TaVO5 (Pm), at 4.5 GPa by GGA-PBEsol (remark: doubtful) -> average electron effective mass 1.20 m₀
GeSiN2O (Cc, monoclinic) by GGA-PBE -> average electron effective mass 0.42 m₀
silicon dioxide (C2/c, monoclinic), uniaxial strain ε = -1.5% along [010] by GGA-PBEsol -> average electron effective mass 0.54 m₀ [observed: SiO2 (amorphous): electron mass 0.5 m_e (film, tunnelling effective mass, thermally grown thin oxide, Fowler-Nordheim tunnelling)]
W2S3Se (P3m1, trigonal) by GGA-PBE -> average electron effective mass 0.50 m₀
Zn2SSe (P3m1, trigonal), biaxial ε∥ = -4.5%, (0001) plane by PBE+D3 -> average electron effective mass 0.14 m₀
Ba4Hf2ZrTiO12 (I4mm, tetragonal), -1.5% [100] uniaxial strain, lateral dimensions fixed by GGA-PBE -> average electron effective mass 0.71 m₀
Li2TaNbO6 (R-3), -1% uniaxial strain along [11-20] by GGA-PBEsol (remark: doubtful) -> average electron effective mass 0.61 m₀
Al4SeS3 (P3m1, trigonal) by PBE+D3(BJ) -> average electron effective mass 0.51 m₀
SiGe (P21/m), +1% biaxial strain in the (001) plane by r²SCAN (remark: doubtful) -> average electron effective mass 0.26 m₀
CdSc2Te4 (I-4, tetragonal) by GGA-PBE -> average electron effective mass 0.53 m₀
Rb2PbO3 (Cmcm, orthorhombic) by AM05 -> average electron effective mass 0.44 m₀
GaB5N3P3 (P-6m2, hexagonal), at a pressure of 2 GPa by DFT-LDA -> average electron effective mass 0.36 m₀
GeCO4 (C2) by r²SCAN -> average electron effective mass 0.69 m₀
RbInSiO4 (P63, hexagonal) by DFT-LDA -> average electron effective mass 0.47 m₀
yttrium niobate (I41md, tetragonal) by MS2 (remark: doubtful) -> average electron effective mass 2.62 m₀
Cd4SSe2Te (Cm, monoclinic), uniaxial strain ε = -1% along [010] by GGA-PBE -> average electron effective mass 0.06 m₀